AlOs3V2 (#164) / DFT (r2SCAN) / bulk elastic modulus: 292 GPa